r²SCAN+rVV10//rev-vdW-DF2 gives N2/Mo(110) (remark: the same calculation in rev-vdW-DF2 missed its lab check) an adsorption energy (negative if bound) of -1.80 eV and a formation energy (against NH3(g) and H2(g)) of 0.19 eV.

HSE06-D3//r²SCAN+rVV10 gives (benzene)(1,3-cyclohexadiene)ruthenium adsorbed on Si(100)-(2×1), with one Cl on each dimer atom (coverage 0.85 per nm², intact) (remark: not checked against measurements; the gap nearly closes, so it's sensitive to the cell and method) an adsorption energy (negative if bound) of -0.61 eV.

ωB97M-V//r²SCAN+rVV10 gives GeMe4 adsorbed on α-cristobalite SiO2(101) with 4.9 single silanols per nm² (coverage 0.61 per nm², intact) (remark: the same calculation in r2SCAN+rVV10 missed its lab check) an adsorption energy (negative if bound) of -0.46 eV.

vdW-DF2 gives acetic acid adsorbed on bare Pd(111) (coverage 0.95 per nm², intact) (remark: the same calculation in r2SCAN+rVV10 missed its lab check) an adsorption energy (negative if bound) of -0.51 eV.